compound  case  functional  shortest adsorbate-to-substrate C–Rh bond distance [Å]  r<sub>max</sub>(C–H), adsorbate-internal bonds [Å]  d(C–C) in the adsorbate [Å]
C<sub>2</sub>H<sub>5</sub> on CO/Rh(111) at a precoverage of 9.9 CO/nm²  supercell area of 1.01 nm²  rev-vdW-DF2  2.16  1.13  1.51